Simulation summary

reaction Rh(acac)(CO)2(g) + 3 N2O(g) → Rh(s) + 7 CO(g) + 7/2 H2(g) + 3 N2(g), acac: acetylacetonate
functional: rev-vdW-DF2
remark: this method missed its lab check, putting depositions too far uphill
ΔE_elec of reaction: 1.42 eV
reaction free energy at 200 °C with each gas at 1 bar: -6.34 eV
reaction free energy at 300 °C with each gas at 1 bar: -7.70 eV
reaction free energy at 400 °C with each gas at 1 bar: -9.07 eV

the reaction 3 Ir(acac)3(g) + 1/2 Si2Cl6(g) + 15 H2(g) → Ir3Si(s) + 9 CH3CHCH2(g) + 9 CH2CO(g) + 3 HCl(g) + 9 H2O(g), acac: acetylacetonate
functional: rev-vdW-DF2
remark: this method missed its lab check, putting depositions too far uphill
ΔE_elec of reaction: 9.14 eV
reaction free energy at 200 °C with each gas at 1 bar: -2.34 eV
reaction free energy at 300 °C with each gas at 1 bar: -4.86 eV
reaction free energy at 400 °C with each gas at 1 bar: -7.30 eV

reaction Mo(N(CH3)2)4(g) + 4 CH3OH(g) → Mo(s) + 4 HCN(g) + 4 CO(g) + 12 H2(g) + 4 CH3(g)
functional: rev-vdW-DF2
remark: this method missed its lab check, putting depositions too far uphill
ΔE_elec of reaction: 19.79 eV
reaction free energy at 200 °C with each gas at 1 bar: 3.84 eV
reaction free energy at 300 °C with each gas at 1 bar: 1.23 eV
reaction free energy at 400 °C with each gas at 1 bar: -1.40 eV

reaction Ta(N(CH3)2)5(g) + 2 SiH4(g) → TaSi2(s) + 5 HCN(g) + 9 H2(g) + 5 CH3(g)
functional: rev-vdW-DF2
remark: this method missed its lab check, putting depositions too far uphill
ΔE_elec of reaction: 18.05 eV
reaction free energy at 200 °C with each gas at 1 bar: 4.77 eV
reaction free energy at 300 °C with each gas at 1 bar: 2.48 eV
reaction free energy at 400 °C with each gas at 1 bar: 0.16 eV

reaction Ru(EtCp)(dmpd)(g) + 28 H2O(g) → Ru(s) + 14 CO2(g) + 38 H2(g), dmpd: 2,4-dimethylpentadienyl
functional: RPBE//rev-vdW-DF2
remark: this method missed its lab check, putting depositions too far uphill
ΔE_elec of reaction: 12.12 eV
reaction free energy at 200 °C with each gas at 1 bar: -6.41 eV
reaction free energy at 300 °C with each gas at 1 bar: -8.87 eV
reaction free energy at 400 °C with each gas at 1 bar: -11.44 eV

reaction Ti(CH3)Cl3(g) + 7/4 Si2H6(g) → TiSi2(s) + 3/2 SiCl2(g) + 19/4 H2(g) + CH4(g)
functional: rev-vdW-DF2
remark: this method missed its lab check, putting depositions too far uphill
ΔE_elec of reaction: 0.36 eV
reaction free energy at 200 °C with each gas at 1 bar: -2.06 eV
reaction free energy at 300 °C with each gas at 1 bar: -2.53 eV
reaction free energy at 400 °C with each gas at 1 bar: -3.00 eV

reaction 2 Ir(CH2CHCH2)(CO)3(g) + 9 Al(CH3)3(g) → Ir2Al9(s) + 33/2 C2H2(g) + 6 CO(g) + 29 H2(g)
functional: RPBE//rev-vdW-DF2
remark: this method missed its lab check, putting depositions too far uphill
ΔE_elec of reaction: 46.74 eV
reaction free energy at 200 °C with each gas at 1 bar: 17.93 eV
reaction free energy at 300 °C with each gas at 1 bar: 13.19 eV
reaction free energy at 400 °C with each gas at 1 bar: 8.39 eV

reaction Ir(MeCp)(chd)(g) + 3/4 HCHO(g) → Ir(s) + cyclo[C(CH2)CHCHCHCH](g) + C6H6(g) + 3/4 CH4(g) + 3/4 H2O(g), chd: 1,3-cyclohexadiene
functional: RPBE//rev-vdW-DF2
remark: this method missed its lab check, putting depositions too far uphill
ΔE_elec of reaction: -1.36 eV
reaction free energy at 200 °C with each gas at 1 bar: -2.73 eV
reaction free energy at 300 °C with each gas at 1 bar: -2.99 eV
reaction free energy at 400 °C with each gas at 1 bar: -3.26 eV

reaction NiCp(NO)(g) + 2 SiH3CH3(g) → NiSi2(s) + CpH(g) + HCHO(g) + 3/2 H2(g) + CH3(g) + NH3(g)
functional: RPBE//rev-vdW-DF2
remark: this method missed its lab check, putting depositions too far uphill
ΔE_elec of reaction: 0.04 eV
reaction free energy at 200 °C with each gas at 1 bar: -1.46 eV
reaction free energy at 300 °C with each gas at 1 bar: -1.77 eV
reaction free energy at 400 °C with each gas at 1 bar: -2.08 eV

reaction [RuF5]2(g) + 11/2 SiH4(g) → Ru2Si3(s) + 5/2 SiF4(g) + 11 H2(g)
functional: optB88-vdW//rev-vdW-DF2
remark: this method missed its lab check, putting depositions too far uphill
ΔE_elec of reaction: -22.62 eV
reaction free energy at 200 °C with each gas at 1 bar: -26.38 eV
reaction free energy at 300 °C with each gas at 1 bar: -27.09 eV
reaction free energy at 400 °C with each gas at 1 bar: -27.83 eV

reaction Ti(CH3)2Cp2(g) + 3 Al(CH3)3(g) → Al3Ti(s) + 21/5 CpH(g) + 89/10 H2(g)
functional: r²SCAN+rVV10//rev-vdW-DF2
remark: this method missed its lab check, putting depositions too far uphill
ΔE_elec of reaction: 7.36 eV
reaction free energy at 200 °C with each gas at 1 bar: 1.67 eV
reaction free energy at 300 °C with each gas at 1 bar: 0.78 eV
reaction free energy at 400 °C with each gas at 1 bar: -0.11 eV

reaction Cu(hfac)2(g) + 8/3 Al(CH3)3(g) → CuAl2(s) + 2/3 Al(hfac)(CH3)2(g) + 4/3 CF2CCHCCF(g) + 8/3 CO(g) + 4 CH4(g) + 4 HF(g), hfac: hexafluoroacetylacetonate
functional: rev-vdW-DF2
remark: this method missed its lab check, putting depositions too far uphill
ΔE_elec of reaction: 3.91 eV
reaction free energy at 200 °C with each gas at 1 bar: -2.51 eV
reaction free energy at 300 °C with each gas at 1 bar: -3.77 eV
reaction free energy at 400 °C with each gas at 1 bar: -5.01 eV

reaction Ni(CH2CHCH2)Cp(g) + SiH4(g) → NiSi(s) + CpH(g) + CH3CHCH2(g) + H2(g)
functional: rev-vdW-DF2
remark: this method missed its lab check, putting depositions too far uphill
ΔE_elec of reaction: -2.19 eV
reaction free energy at 200 °C with each gas at 1 bar: -2.74 eV
reaction free energy at 300 °C with each gas at 1 bar: -2.87 eV
reaction free energy at 400 °C with each gas at 1 bar: -3.01 eV

the reaction Co(iPr-dad)2(g) + SiH3N(CH3)2(g) → CoSi(s) + 2 CH3CH(CH3)NCCHNC(CH3)CH3(g) + CH3NCH2(g) + 4 H2(g), iPr-dad: 1,4-diisopropyl-1,4-diazabutadiene
functional: r²SCAN+rVV10//rev-vdW-DF2
remark: this method missed its lab check, putting depositions too far uphill
ΔE_elec of reaction: 4.76 eV
reaction free energy at 200 °C with each gas at 1 bar: 0.43 eV
reaction free energy at 300 °C with each gas at 1 bar: -0.31 eV
reaction free energy at 400 °C with each gas at 1 bar: -1.06 eV

the reaction TiBr4(g) + 3/2 SiH4(g) → TiSi(s) + 1/2 SiBr2(g) + 3/2 H2(g) + 3 HBr(g)
functional: optB88-vdW//rev-vdW-DF2
remark: this method missed its lab check, putting depositions too far uphill
ΔE_elec of reaction: 3.44 eV
reaction free energy at 200 °C with each gas at 1 bar: 1.86 eV
reaction free energy at 300 °C with each gas at 1 bar: 1.56 eV
reaction free energy at 400 °C with each gas at 1 bar: 1.26 eV

reaction Ru(cymene)(chd)(g) → Ru(s) + 21/2 C(s) + 11/2 CH4(g), chd: 1,3-cyclohexadiene, cymene: p-cymene
functional: rev-vdW-DF2
remark: this method missed its lab check, putting depositions too far uphill
ΔE_elec of reaction: -5.54 eV
reaction free energy at 200 °C with each gas at 1 bar: -8.63 eV
reaction free energy at 300 °C with each gas at 1 bar: -9.20 eV
reaction free energy at 400 °C with each gas at 1 bar: -9.75 eV

the reaction MoF5(g) + 13/12 Si3H8(g) → MoSi2(s) + 5/4 SiF4(g) + 13/3 H2(g)
functional: r²SCAN+rVV10//rev-vdW-DF2
remark: this method missed its lab check, putting depositions too far uphill
ΔE_elec of reaction: -8.11 eV
reaction free energy at 200 °C with each gas at 1 bar: -9.51 eV
reaction free energy at 300 °C with each gas at 1 bar: -9.77 eV
reaction free energy at 400 °C with each gas at 1 bar: -10.03 eV

the reaction Co(iPr-amd)2(g) + Al(CH3CH(CH2)CH3)3(g) → CoAl(s) + 3 CH3C(CH2)CH3(g) + 10/3 CH3CCH(g) + 2 CH3CN(g) + 2 HCN(g) + 47/6 H2(g), iPr-amd: N,N'-diisopropylacetamidinate
functional: RPBE//rev-vdW-DF2
remark: this method missed its lab check, putting depositions too far uphill
ΔE_elec of reaction: 11.76 eV
reaction free energy at 200 °C with each gas at 1 bar: -2.27 eV
reaction free energy at 300 °C with each gas at 1 bar: -4.68 eV
reaction free energy at 400 °C with each gas at 1 bar: -7.11 eV

net ALD reaction NbI₅(g) + 13/4 Si₃H₈(g) → NbSi₂(s) + 21/4 SiH₄(g) + 5/2 SiH₂I₂(g)
functional: rev-vdW-DF2
remark: this method missed its lab check, putting depositions too far uphill
ΔE_elec of reaction: -2.60 eV
reaction free energy at 200 °C with each gas at 1 bar: -4.30 eV
reaction free energy at 300 °C with each gas at 1 bar: -4.62 eV
reaction free energy at 400 °C with each gas at 1 bar: -4.92 eV

the reaction 4 IrSi(s) + IrH(PF3)4(g) → Ir3Si(s) + 2 IrP2(s) + 3 SiF4(g) + 1/2 H2(g)
functional: RPBE//rev-vdW-DF2
remark: this method missed its lab check, putting depositions too far uphill
ΔE_elec of reaction: -7.83 eV
reaction free energy at 200 °C with each gas at 1 bar: -9.25 eV
reaction free energy at 300 °C with each gas at 1 bar: -9.51 eV
reaction free energy at 400 °C with each gas at 1 bar: -9.77 eV

reaction 11 Al3Ti(s) + Ti(CH3)2Cp2(g) → 12 TiC(s) + 33 Al(s) + 8 H2(g)
functional: r²SCAN+rVV10//rev-vdW-DF2
remark: this method missed its lab check, putting depositions too far uphill
ΔE_elec of reaction: -3.95 eV
reaction free energy at 200 °C with each gas at 1 bar: -10.24 eV
reaction free energy at 300 °C with each gas at 1 bar: -11.15 eV
reaction free energy at 400 °C with each gas at 1 bar: -12.06 eV

reaction WCl6(g) + 5 SiH3CH3(g) → WSi2(s) + 3 SiCl2(g) + 15/2 H2(g) + 5 CH3(g)
functional: optB88-vdW//rev-vdW-DF2
remark: this method missed its lab check, putting depositions too far uphill
ΔE_elec of reaction: 10.85 eV
reaction free energy at 200 °C with each gas at 1 bar: 3.82 eV
reaction free energy at 300 °C with each gas at 1 bar: 2.56 eV
reaction free energy at 400 °C with each gas at 1 bar: 1.29 eV

reaction Ru(tmm)(CO)3(g) + 3 [AlH(CH3)2]2(g) → RuAl6(s) + CH3C(CH2)CH3(g) + 3 CO(g) + 2 H2(g) + 12 CH3(g), tmm: trimethylenemethane
functional: r²SCAN+rVV10//rev-vdW-DF2
remark: this method missed its lab check, putting depositions too far uphill
ΔE_elec of reaction: 20.63 eV
reaction free energy at 200 °C with each gas at 1 bar: 10.23 eV
reaction free energy at 300 °C with each gas at 1 bar: 8.32 eV
reaction free energy at 400 °C with each gas at 1 bar: 6.43 eV

reaction 2 Co(CH2CHCH2)(CO)3(g) + 9 AlH3(N(CH3)3)(g) → Co2Al9(s) + 9 N(CH3)3(g) + 2 CH3CHCH2(g) + 6 CO(g) + 25/2 H2(g)
functional: rev-vdW-DF2
remark: this method missed its lab check, putting depositions too far uphill
ΔE_elec of reaction: 0.56 eV
reaction free energy at 200 °C with each gas at 1 bar: -11.24 eV
reaction free energy at 300 °C with each gas at 1 bar: -13.53 eV
reaction free energy at 400 °C with each gas at 1 bar: -15.84 eV